{"formula": "Na2SrMnBr6", "sg": "R3", "xc": "r²SCAN+U+rVV10", "Mn–Br nearest-neighbor distance [Å]": 2.69, "Na–Br nearest-neighbor distance [Å]": 2.85, "Sr–Br nearest-neighbor distance [Å]": 2.99}
{"formula": "TlPbF3", "sg": "R3c", "xc": "HSE", "calculated electronic band gap [eV]": 4.7}
{"formula": "CuVO3", "sg": "Im-3", "xc": "r²SCAN", "μ_V [Bohr magnetons]": -0.53, "μ_O [Bohr magnetons]": 0.10}
{"formula": "RaGdMn2O5", "sg": "P4/mmm", "xc": "r²SCAN+U", "average Bader charge of Ra [e]": 1.59, "average Bader charge of Gd [e]": 2.16, "average Bader charge of Mn [e]": 1.58, "average Bader charge of O [e]": -1.38}